Calculated properties

When C2Cl4N3P [Cmcm, No. 63] (pressure: 1.5 GPa) is calculated with r2SCAN+D3(BJ) (remark: doubtful), the conduction-band effective mass is 3.25 m_0.
We ran PBEsol on Al5Ga3As8 [Pmm2] and found that its conduction-band effective mass is 0.10 m_0.
We ran LDA on the beryllium copper scandium telluride Be2CuScTe4 [I-42m, No. 121] (using the Be2CuGaTe4 cell parameters) and found that its conduction-band effective mass is 0.41 m_0.
We ran HSE06+D3 on Hf2SnS4Se2 [P3m1, No. 156] and found that its conduction-band effective mass is 0.48 m_0.
We ran LDA on C7H8S [P21, No. 4] (+2.4% equibiaxial strain in (010)) and found that its conduction-band effective mass is 1.59 m_0.
When C12H16Cl4N2O6Pt [P-1, No. 2] is calculated with r2SCAN+SOC, the conduction-band effective mass is 2.28 m_0.
When Ba2Sr2Se3Te [Pmmm, No. 47] (+2% (001) biaxial strain, out-of-plane dimension fixed) is calculated with PBEsol (remark: doubtful), the conduction-band effective mass is 0.37 m_0.
We ran r2SCAN+D3(BJ) on Si6H22N2O6P2 [P21/c, No. 14] (remark: doubtful) and found that its conduction-band effective mass is 2.11 m_0.
When C7H5NO5 [P-1, No. 2] (+1.6% (100) biaxial strain, out-of-plane dimension fixed) is calculated with r2SCAN+rVV10 (remark: doubtful), the conduction-band effective mass is 3.64 m_0.
When the strontium silver telluride SrAg2Te2 [C2/c, No. 15] is calculated with PBEsol, the conduction-band effective mass is 0.34 m_0.
When CuCN [P6mm] is calculated with r2SCAN, the conduction-band effective mass is 0.35 m_0.
When Rb4WO5 [I4] (on the lattice of Cs4WO5) is calculated with PBEsol, the conduction-band effective mass is 0.57 m_0.